Calculated properties

[r2SCAN with HSE06 band edges] SrSnSi3O9 (space group P-6c2), La_Sr center, in the growth environment that most promotes this defect (remark: further charges may be stable): formation energy at the VBM for charge state +1 = -2.83 eV, formation energy at the VBM for charge state -1 = 6.89 eV
[r2SCAN with HSE06 band edges] HgPbP14 (space group Pnma), V_Hg center, in the growth environment that most promotes this defect (remark: further charges may be stable): formation energy at the VBM for charge state 0 = 0.98 eV, formation energy at the VBM for charge state -1 = 1.95 eV, formation energy at the VBM for charge state -2 = 2.83 eV
[r2SCAN+rVV10 with HSE06 band edges] CdIn4As4S (space group R3m), V_As center, 3a site (0, 0, 0.95), most favorable growth conditions for the defect (remark: further charges may be stable): formation energy at the VBM for charge state +3 = 1.40 eV, formation energy at the VBM for charge state +1 = 1.35 eV, formation energy at the VBM for charge state 0 = 1.81 eV
[r2SCAN+rVV10 with HSE06 band edges] Rb2GeS3 (space group C2/m), N_S center, 4g site at (0, 0.26, 0), under growth conditions most favorable to the defect: formation energy at the VBM for charge state +3 = 2.44 eV, formation energy at the VBM for charge state +2 = 2.25 eV, formation energy at the VBM for charge state +1 = 2.36 eV, formation energy at the VBM for charge state 0 = 2.59 eV, formation energy at the VBM for charge state -1 = 4.27 eV
[r2SCAN with HSE06 band edges] La3CuSiS7 (space group P63), Pr_La center, in the growth environment that most promotes this defect: formation energy at the VBM for charge state 0 = 0.00 eV
[r2SCAN with HSE06 band edges] ZnInGaO4 (space group R3m), Li_In center, in the growth environment that most promotes this defect: formation energy at the VBM for charge state +1 = 3.43 eV, formation energy at the VBM for charge state -1 = 5.05 eV, formation energy at the VBM for charge state -2 = 6.32 eV
[r2SCAN with HSE06 band edges] MgGa2SiN4 (space group I-42m), Tm on Mg's site, in the growth that favours it most: formation energy at the VBM for charge state +1 = -1.49 eV, formation energy at the VBM for charge state 0 = 2.66 eV
[r2SCAN with HSE06 band edges] Be2C (space group Fm-3m), Li_Be center, in the growth environment that most promotes this defect: formation energy at the VBM for charge state 0 = 1.41 eV, formation energy at the VBM for charge state -1 = 1.46 eV
[r2SCAN+rVV10 with HSE06 band edges] molybdenite (MoS2) (space group P63/mmc), In_Mo center, in the growth environment that most promotes this defect (remark: further charges may be stable): formation energy at the VBM for charge state +1 = 4.41 eV, formation energy at the VBM for charge state 0 = 4.20 eV, formation energy at the VBM for charge state -1 = 4.63 eV
[r2SCAN with HSE06 band edges] chalcopyrite CuBSe2, H_i center, in the growth environment that most promotes this defect: formation energy at the VBM for charge state +1 = 1.50 eV, formation energy at the VBM for charge state -1 = 2.54 eV
[r2SCAN with HSE06 band edges] Ca3In2Si3O12 (space group Ia-3d), Si_In center, in the growth environment that most promotes this defect (remark: further charges may be stable): formation energy at the VBM for charge state +1 = -2.06 eV, formation energy at the VBM for charge state -1 = 9.46 eV
[r2SCAN with HSE06 band edges] Lu4Zr3O12 (space group P1), Cl_O center, 1a site (0.47, 0.63, 0.18), most favorable growth conditions for the defect: formation energy at the VBM for charge state +1 = -1.98 eV, formation energy at the VBM for charge state -1 = 7.71 eV